DFT results

Q: What does PET-OMat-S (machine-learned potential) give for Co<sub>4</sub>Ga<sub>3</sub>Ge [P4/mmm, No. 123]?
A: The lowest optical phonon frequency at Γ (imaginary shown as negative) is 72.89 1/cm.

Task: estimate the r²SCAN result for K<sub>2</sub>CdCl<sub>4</sub> [C2/m, No. 12].
Answer: lowest optical phonon frequency at Γ (imaginary shown as negative) 64.25 1/cm

Task: estimate the MACE-MPA-0 (machine-learned potential) result for HfCdGa<sub>2</sub> [P4/mmm, No. 123].
Answer: lowest optical phonon frequency at Γ (imaginary shown as negative) 99.13 1/cm

Q: What does GGA-PBEsol give for Cd<sub>3</sub>ZnSeTe<sub>3</sub> [P3m1, No. 156]?
A: The lowest optical phonon frequency at Γ (imaginary shown as negative) is 22.82 1/cm.

Task: estimate the GGA-PBEsol result for Tl<sub>2</sub>ZnSnSe<sub>4</sub> [I-42m, No. 121].
Answer: lowest optical phonon frequency at Γ (imaginary shown as negative) 23.83 1/cm

Q: What does GGA-PBEsol give for Cs<sub>2</sub>LuScS<sub>4</sub> [R-3m, No. 166]?
A: The lowest optical phonon frequency at Γ (imaginary shown as negative) is 44.41 1/cm.

Task: estimate the PET-OMat-S (machine-learned potential) result for BaRuN<sub>3</sub> [Pmc2<sub>1</sub>, No. 26].
Answer: lowest optical phonon frequency at Γ (imaginary shown as negative) 44.17 1/cm

Q: What does rVV10 give for Cr<sub>2</sub>CoGe [P4/mmm, No. 123]?
A: The lowest optical phonon frequency at Γ (imaginary shown as negative) is 120.9 1/cm.

Task: estimate the PET-MAD-S 1.6 (machine-learned potential) result for MgZn<sub>4</sub>S<sub>3</sub>Se<sub>2</sub> [I-4m2, No. 119].
Answer: lowest optical phonon frequency at Γ (imaginary shown as negative) 53.30 1/cm

Task: estimate the PET-OMat-S (machine-learned potential) result for Pt<sub>2</sub>Al<sub>3</sub> [P-3m1, No. 164] (+1.2% [0001] uniaxial strain).
Answer: lowest optical phonon frequency at Γ (imaginary shown as negative) 103.9 1/cm

Q: What does MACE-MPA-0 (machine-learned potential) give for Ta3NbC5 [Cm]?
A: The lowest optical phonon frequency at Γ (imaginary shown as negative) is 90.25 1/cm.

Task: estimate the GGA-PBEsol result for InGaMgO<sub>4</sub> [R3m, No. 160].
Answer: lowest optical phonon frequency at Γ (imaginary shown as negative) 98.00 1/cm, mean high-frequency relative permittivity 4.013, n<sub>∞</sub> (orientational average) 2.003 and birefringence (n<sub>e</sub> − n<sub>o</sub>) -0.054